DFT results

PET-OMAD-S (machine-learned potential) gives neutral Va<sub>Ti</sub> (13-fold site) in PtTi<sub>6</sub>Ge<sub>2</sub> (P-62m) (relative to the pure elements, supercell of 27 atoms) an energy of formation of 3.07 eV.
vdW-DF3-opt2 gives the (110) surface of Ca3AgIn2 (P4/mmm) (5.2 Å film) an E<sub>vac</sub> − E<sub>F</sub> of 3.20 eV.
r2SCAN+SOC predicts that AlNbTiN (P-6m2) has an E<sub>f</sub> of -1.08 eV per atom.
r²SCAN predicts that Na<sub>3</sub>BrI<sub>2</sub> (I4/mmm) (remark: doubtful) has a direction-averaged hole mass m<sub>h</sub> (harmonic mean) of 0.927 m₀.
HSE predicts that Zn<sub>4</sub>CdMg<sub>2</sub>O<sub>7</sub> (R3m) has a computed max. energy gap near E<sub>F</sub> of 2.125 eV and a computed energy separation between the highest filled and lowest empty states of 2.125 eV.
HSEsol predicts that Al substituting for Ga (next to 1 As and 3 Sb) in Ga2AsSb (Pmn21) (1 in 16) has a computed max. energy gap near E<sub>F</sub> of 0.843 eV and a computed energy separation between the highest filled and lowest empty states of 0.843 eV. Experiment gives undoped GaAs0.5Sb0.5 (alloy, F-43m) a band gap of 0.81 eV.
MS0 predicts that Pt<sub>2</sub>LaSi<sub>2</sub> (Fmmm) has a density of states within about 0.4 eV of the Fermi energy of 0.593 states/eV per atom.
r²SCAN gives Ag<sub>Cd</sub> in Cd<sub>2</sub>Mg<sub>2</sub>CsAs<sub>3</sub> (Pmmm) (1/8 substitution) a lattice parameter a of 4.468 angstrom, a b of 4.486 angstrom, a cell length c of 10.88 angstrom, a doped-site bond distance d<sub>avg</sub>, averaged over the 4 nearest neighbours of 2.753 angstrom and a volume change per atom of -0.901 %.
r2SCAN+rVV10 gives CaZnSO (Pmm2) an electron effective mass of 0.38 m₀.
GGA-PBEsol gives AuPtW (P4/nmm) a stiffness matrix element C33 of 316.4 GPa, a stiffness matrix element C44 of 52.89 GPa, a Poisson's ratio ν<sub>H</sub> in the Hill approximation of 0.371, a polycrystalline longitudinal sound velocity of 4.072 km s⁻¹, an aggregate shear-wave velocity V<sub>S</sub> of 1.842 km s⁻¹ and a Debye temperature Θ<sub>D</sub> from the average sound velocity of 246.1 K.
HISS predicts that the (101) facet of Mo<sub>5</sub>W<sub>4</sub>Zr (P4/mmm) (9.3 Å thick layer) has an E<sub>vac</sub> − E<sub>F</sub> of 3.87 eV.
r²SCAN predicts that Pt<sub>Ni</sub> in Ni<sub>2</sub>HfSi<sub>2</sub> (I4/mmm) (1/10 substitution) has a lattice parameter a of 3.744 angstrom, a cell length c of 9.678 angstrom, a doped-site bond distance d<sub>avg</sub>, averaged over the 4 nearest neighbours of 2.361 angstrom and a volume change per atom of 1.970 %.
HSE gives Li<sub>Nb</sub> in Nb<sub>3</sub>Se<sub>4</sub> (P6<sub>3</sub>/m) (1/12 substitution) a ΔE<sub>sub</sub> of 0.26 eV.
GGA-PBEsol predicts that NbTa<sub>2</sub>HfC<sub>4</sub> (R3m) has a B<sub>0</sub> of 314 GPa.
r²SCAN predicts that KAsF<sub>4</sub> (C2) has a median optical transition energy E<sub>med</sub> of 11.18 eV.
GGA-PBEsol gives Ta2Ni2GeSi (Pmc21) a volume of 13.5 Å³ per atom.
mBEEF predicts that the (100) facet of SnV<sub>2</sub> (I4/mmm) (4.8 Å thick layer) (remark: doubtful: it includes the strain energy of another functional's geometry) has a surface formation energy of 2.06 J m-2.
MACE-MPA-0 (machine-learned potential) predicts that the (100) facet of ordered SrZr<sub>0.5</sub>Ti<sub>0.5</sub>O<sub>3</sub> (I4/m) (8.4 Å thick layer) has a surface formation energy of 0.95 J m-2.
DFT-LDA gives Ga<sub>Sn</sub> (next to 4 Ag, 2 Cu and 8 Ni) in Sn<sub>4</sub>Cu<sub>3</sub>AgNi<sub>8</sub> (P4/mmm) (1/8 substitution) a density of states within about 0.4 eV of the Fermi energy of 0.585 states/eV per atom.
HISS predicts that a neutral In-on-Sc antisite in Sc3Pd2In3 (P-62m) (24-atom cell) has a density of states within about 0.4 eV of the Fermi energy of 0.431 states/eV per atom.
HSE predicts that the (110) surface of NbW2Mo (Fm-3m) (9.0 Å film) (remark: doubtful) has a density of states within about 0.2 eV of the Fermi energy of 0.548 states/eV per atom.
r²SCAN gives the (100) facet of AlPd<sub>2</sub>LaMg (P4/nmm) (6.4 Å thick layer) a surface formation energy of 1.13 J m-2.
GGA-PBEsol predicts that C substituting for N (next to 6 Sc) in ZrSc3N4 (Pm-3m) (1 in 16) has a ΔE<sub>sub</sub> of 3.19 eV.
r²SCAN predicts that the (110) facet of Ga<sub>2</sub>AsBi (I-42d) (14.9 Å thick layer) has a surface formation energy of 0.53 J m-2.